{"formula": "melt-quenched amorphous La0.5Zr0.4Hf0.1O1.75", "xc": "r²SCAN+rVV10", "remark": "a learned potential made the glass; this method failed its lab check; its conductivities tend to be low", "Allen–Feldman (AF) thermal conductivity at T = 300 K [W/mK]": 0.802, "300 K thermal diffusivity [mm²/s]": 0.351}
{"formula": "melt-quenched amorphous Te0.69Sb0.26Ge0.05", "xc": "r²SCAN+rVV10", "remark": "a learned potential made the glass; this method failed its lab check; its conductivities tend to be low", "Allen–Feldman (AF) thermal conductivity at T = 300 K [W/mK]": 0.162, "300 K thermal diffusivity [mm²/s]": 0.140}